Simulation summary

- OH-covered Si-terminated NiSi2(111), supercell area of 1.15 nm²: rev-vdW-DF2 work function at an adsorbate density of 0.9 nm⁻² 4.69 eV, average Bader charge per adsorbate at a coverage of 0.9 nm⁻² -0.80 e, work function at an adsorbate density of 3.5 nm⁻² 4.78 eV, average Bader charge per adsorbate at a coverage of 3.5 nm⁻² -0.80 e, work function at an adsorbate density of 5.2 nm⁻² 4.68 eV, average Bader charge per adsorbate at a coverage of 5.2 nm⁻² -0.80 e
- BH(ads) on Ir(211), supercell area of 1.09 nm²: rev-vdW-DF2 work function at an adsorbate density of 23.8 nm⁻² 4.58 eV, average Bader charge per adsorbate at a coverage of 23.8 nm⁻² 0.21 e